{"compound": "MnNi5", "space_group": "Cmmm", "system": "+3.38% shear strain between [100] and [010]", "method": "GGA-PBEsol", "net magnetization [μ_B/atom]": 0.99}
{"compound": "HgIn2SnI4", "space_group": "C2/m", "method": "GGA-PBEsol", "electron band mass [mₑ]": 0.23}
{"compound": "CoZnB", "space_group": "P4/nmm, No. 129", "method": "AM05", "mean density of states in a window of roughly ±0.2 eV centred on EF [states/eV per atom]": 0.231}
{"compound": "tetragonal barium molybdate", "system": "biaxially strained by -0.75% in the (001) plane", "method": "vdW-DF3-opt1", "E_strain [meV/atom]": 0.715, "average in-plane stress (tensile positive) [GPa]": -0.848}
{"compound": "magnesium cyanamide", "space_group": "R-3m, No. 166", "system": "under biaxial strain of +2% in the (11-20) plane, other dimensions fixed", "method": "r²SCAN", "mean NN distance [Å]": 1.478, "minimum first-shell distance around Mg [Å]": 2.221, "longest Mg–neighbour distance in the first coordination sphere [Å]": 2.249}
{"compound": "Nb2MoTaTi2C6", "space_group": "C2, No. 5", "method": "GGA-PBEsol", "remark": "doubtful: it relaxed to a cell whose proportions differ from the given one's by over 8%", "speed of sound (longitudinal, polycrystalline) [km/s]": 8.516, "S-wave velocity of the polycrystalline material [km/s]": 5.111, "Debye temperature from elastic wave velocities [K]": 769.1}
{"compound": "Mg5CdTe3Se3", "space_group": "Pmm2", "method": "PET-OMat-S (machine-learned potential)", "B0 [GPa]": 52}
{"compound": "lutetium niobate", "space_group": "P2/c, No. 13", "method": "TPSS", "theoretical Eg^dir [eV]": 3.689}